First-principles data

| formula | symmetry | system | method | remark | result |
|---|---|---|---|---|---|
| HfSiC2 | P6_3mc | - | PET-OMAD-S (machine-learned potential) | - | G_VRH 53.50 GPa; Young's modulus E in the Hill approximation 145.0 GPa; c11 276.3 GPa; c12 99.62 GPa; c13 114.1 GPa; c33 300.2 GPa |
| TiMoC | P3m1 | - | SevenNet-l3i5 (machine-learned potential) | - | c44 80.38 GPa; Poisson's ratio (Voigt–Reuss–Hill average) 0.322; longitudinal sound velocity vl (polycrystalline) 6.803 km/s; polycrystalline shear wave velocity 3.488 km/s; Debye temperature from elastic wave velocities 498.6 K |
| In2Ga2SeTe3 | Fmm2 | ε_biax = -1.2% in the (001) plane | PET-OMAD-S (machine-learned potential) | - | lowest optical phonon frequency at Γ (imaginary shown as negative) -31.87 1/cm |
| Ga5AlAsSb5 | Cm | - | PBE | - | V/N 29.0 Å³ per atom |
| Mg6WSeO12 | R-3 | - | PET-OMAD-S (machine-learned potential) | - | c44 79.51 GPa; Poisson's ratio (Voigt–Reuss–Hill average) 0.272; longitudinal sound velocity vl (polycrystalline) 7.127 km/s; polycrystalline shear wave velocity 3.989 km/s; Debye temperature from elastic wave velocities 602.8 K |
| IrNi3GeSi3 | Pm | - | PBE | - | V/N 13.2 Å³ per atom |
| Sn2Si4C3Ge3 | P3m1 | - | rev-vdW-DF2 | - | V/N 16.7 Å³ per atom |
| Lu4O3Se3 | Cm | - | PBE | - | average Se-site bond length (first coordination sphere) 2.877 Å |
| LiNbO3 | C2/m | uniaxial strain ∥ [010]: +1.6%, transverse dimensions constant | LDA | - | average electron effective mass 1.28 m0 |
| TiSi3C4 | P3m1 | - | LDA | - | c13 100.3 GPa; c33 416.5 GPa; c44 52.51 GPa; Poisson's ratio (Voigt–Reuss–Hill average) 0.293; longitudinal sound velocity vl (polycrystalline) 9.998 km/s; polycrystalline shear wave velocity 5.409 km/s |
| InB3N4 | Pmm2 | - | vdW-DF | doubtful: the gap is so narrow that the bands may be crossed or inverted | calculated direct gap Eg,dir 0.771 eV |
| Cd7HgS8 | Cm | - | SevenNet-0 (machine-learned potential) | without LO-TO splitting | highest Γ-point phonon frequency 276 1/cm |
| Hf3ZrO8 | P-42m | +2% uniaxial deformation along [001] | PBEsol | - | ΔE vs. the undeformed cell 3.819 meV atom⁻¹; uniaxial stress σ (positive in tension) 5.455 GPa |
| Hf4Ti3C3N4 | I4mm | in the Hf4Zr3C3N4 lattice | PBE | - | mean nearest-neighbor separation 2.242 Å; average Ti-site bond length (6 nearest neighbors) 2.294 Å |
| PtNiCu4Ga4 | P4mm | - | PBEsol | doubtful: the k-mesh, or the interpolation on it, may be too coarse | DOS within ~0.2 eV of EF 0.437 states/eV per atom |
| SnSiO4 | P21 | +2.4% uniaxial strain along [100] | HSE06@PBE | - | calculated E_gap 4.24 eV |
| Zn7S4Se3 | R3m | ε_biax = -0.75% in the (0001) plane | PBEsol | - | (0001) out-of-plane strain 0.478 % |
| CGeSi14 | P-42m | - | PBEsol | - | ρ 2.643 g/cc; mean nearest-neighbor separation 2.225 Å; length of lattice vector a 5.321 Å; unit-cell edge length c 10.60 Å; average C-site bond length (4 nearest neighbors) 1.992 Å |
| TiMo7 | C2/m | -3% uniaxial strain along [001], other dimensions held | EAM (force field) | - | ΔE vs. the undeformed cell 18.26 meV atom⁻¹; uniaxial stress σ (positive in tension) -12.99 GPa |
| TiHf2TaSi4 | Pmmm | - | PET-OMat-S (machine-learned potential) | without LO-TO splitting | highest Γ-point phonon frequency 363 1/cm |
| ZnAl2 | I4/mcm | - | LDA | - | calculated E_gap 0.00 eV |
| GaInPSb | Pmm2 | +2% biaxial strain in the (001) plane | PET-OMAD-S (machine-learned potential) | - | ΔE vs. the undeformed cell 4.714 meV atom⁻¹; direction-averaged in-plane stress σip (positive for tension) 1.378 GPa |
| Mg3ZnS4 | C2/m | - | HSE06@PBE | - | calculated direct gap Eg,dir 3.031 eV |
| ScTaSbP | P-6m2 | P-6m2 chemical order, 30% hetero-pairs | RPBE | - | DOS within ~0.4 eV of EF 0.397 states/eV per atom |